{"compound": "Rb2NaGaBi2", "space_group": "Ibam", "method": "r2SCAN shifted to the HSE06 gap with spin–orbit coupling", "computed absorption edge offset above Eg [eV]": 0.00, "direct absorption edge (α = 10 μm⁻¹) [eV]": 1.22, "direct optical absorption coefficient α at λ = 589 nm [per μm]": 21, "ideal solar cell efficiency for a 0.5 μm thick absorber with direct absorption only [%]": 2.9}
{"compound": "Sr2AlGeP", "space_group": "P21/m", "method": "r2SCAN+rVV10 shifted to the HSE06 gap", "computed absorption edge offset above Eg [eV]": 0.58, "direct absorption edge (α = 10 μm⁻¹) [eV]": 1.39, "direct optical absorption coefficient α at λ = 589 nm [per μm]": 27, "ideal solar cell efficiency for a 0.5 μm thick absorber with direct absorption only [%]": 13.6}
{"compound": "LiHfSbS4", "space_group": "Imma", "method": "r2SCAN shifted to the HSE06 gap", "computed absorption edge offset above Eg [eV]": 0.82, "direct absorption edge (α = 10 μm⁻¹) [eV]": 2.28, "direct optical absorption coefficient α at λ = 589 nm [per μm]": 2.4, "ideal solar cell efficiency for a 0.5 μm thick absorber with direct absorption only [%]": 13.4}
{"compound": "Sm3OsO7", "space_group": "Cmcm", "method": "r2SCAN shifted to the HSE06 gap", "remark": "4f levels left out", "computed absorption edge offset above Eg [eV]": 0.14, "direct absorption edge (α = 10 μm⁻¹) [eV]": 2.94, "direct optical absorption coefficient α at λ = 589 nm [per μm]": 0.00, "ideal solar cell efficiency for a 0.5 μm thick absorber with direct absorption only [%]": 8.5}
{"compound": "Na3USe4", "space_group": "Cmmm", "method": "r2SCAN+rVV10 shifted to the HSE06 gap", "computed absorption edge offset above Eg [eV]": 0.15, "direct absorption edge (α = 10 μm⁻¹) [eV]": 2.48, "direct optical absorption coefficient α at λ = 589 nm [per μm]": 2.2, "ideal solar cell efficiency for a 0.5 μm thick absorber with direct absorption only [%]": 21.8}
{"compound": "RbLuPo2", "space_group": "R-3m", "method": "r2SCAN+rVV10 shifted to the HSE06 gap", "computed absorption edge offset above Eg [eV]": 0.43, "direct absorption edge (α = 10 μm⁻¹) [eV]": 2.63, "direct optical absorption coefficient α at λ = 589 nm [per μm]": 0.64, "ideal solar cell efficiency for a 0.5 μm thick absorber with direct absorption only [%]": 14.6}
{"compound": "Ca2WN3", "space_group": "P-1", "method": "r2SCAN shifted to the HSE06 gap", "computed absorption edge offset above Eg [eV]": 0.15, "direct absorption edge (α = 10 μm⁻¹) [eV]": 2.64, "direct optical absorption coefficient α at λ = 589 nm [per μm]": 2.6, "ideal solar cell efficiency for a 0.5 μm thick absorber with direct absorption only [%]": 22.0}
{"compound": "Ac3CrN5", "space_group": "I4/mcm", "method": "r2SCAN shifted to the HSE06 gap", "computed absorption edge offset above Eg [eV]": 0.68, "direct absorption edge (α = 10 μm⁻¹) [eV]": 2.56, "direct optical absorption coefficient α at λ = 589 nm [per μm]": 5.3, "ideal solar cell efficiency for a 0.5 μm thick absorber with direct absorption only [%]": 20.0}
{"compound": "PuO2Cl2", "space_group": "Pnma", "method": "r2SCAN shifted to the HSE06 gap", "computed absorption edge offset above Eg [eV]": 0.04, "direct absorption edge (α = 10 μm⁻¹) [eV]": 2.57, "direct optical absorption coefficient α at λ = 589 nm [per μm]": 0.00, "ideal solar cell efficiency for a 0.5 μm thick absorber with direct absorption only [%]": 12.9}
{"compound": "LaBi2O4At", "space_group": "P4/mmm", "method": "r2SCAN shifted to the HSE06 gap with spin–orbit coupling", "computed absorption edge offset above Eg [eV]": 0.04, "direct absorption edge (α = 10 μm⁻¹) [eV]": 1.71, "direct optical absorption coefficient α at λ = 589 nm [per μm]": 8.6, "ideal solar cell efficiency for a 0.5 μm thick absorber with direct absorption only [%]": 17.6}
{"compound": "Na2Cd2PoO6", "space_group": "C2/m", "method": "r2SCAN shifted to the HSE06 gap", "computed absorption edge offset above Eg [eV]": 0.73, "direct absorption edge (α = 10 μm⁻¹) [eV]": 3.62, "direct optical absorption coefficient α at λ = 589 nm [per μm]": 0.00, "ideal solar cell efficiency for a 0.5 μm thick absorber with direct absorption only [%]": 6.0}
{"compound": "Rb2Se2S", "space_group": "Cmc21", "method": "r2SCAN+rVV10 shifted to the HSE06 gap", "computed absorption edge offset above Eg [eV]": 0.27, "direct absorption edge (α = 10 μm⁻¹) [eV]": 2.68, "direct optical absorption coefficient α at λ = 589 nm [per μm]": 0.75, "ideal solar cell efficiency for a 0.5 μm thick absorber with direct absorption only [%]": 16.9}
{"compound": "Mg4SnSi", "space_group": "P4/mmm", "method": "r2SCAN shifted to the HSE06 gap", "computed absorption edge offset above Eg [eV]": 1.60, "direct absorption edge (α = 10 μm⁻¹) [eV]": 2.40, "direct optical absorption coefficient α at λ = 589 nm [per μm]": 3.0, "ideal solar cell efficiency for a 0.5 μm thick absorber with direct absorption only [%]": 1.2}
{"compound": "TlSr3RhO6", "space_group": "R-3c", "method": "r2SCAN shifted to the HSE06 gap", "computed absorption edge offset above Eg [eV]": 0.80, "direct absorption edge (α = 10 μm⁻¹) [eV]": 2.89, "direct optical absorption coefficient α at λ = 589 nm [per μm]": 0.043, "ideal solar cell efficiency for a 0.5 μm thick absorber with direct absorption only [%]": 8.5}
{"compound": "K3Mg2CdH9", "space_group": "P-3m1", "method": "r2SCAN shifted to the HSE06 gap", "computed absorption edge offset above Eg [eV]": 2.40, "direct absorption edge (α = 10 μm⁻¹) [eV]": 5.17, "direct optical absorption coefficient α at λ = 589 nm [per μm]": 0.00, "ideal solar cell efficiency for a 0.5 μm thick absorber with direct absorption only [%]": 0.8}
{"compound": "K2PuI4Br2", "space_group": "C2/m", "method": "r2SCAN+rVV10 shifted to the HSE06 gap", "computed absorption edge offset above Eg [eV]": 0.25, "direct absorption edge (α = 10 μm⁻¹) [eV]": 2.32, "direct optical absorption coefficient α at λ = 589 nm [per μm]": 7.6, "ideal solar cell efficiency for a 0.5 μm thick absorber with direct absorption only [%]": 23.9}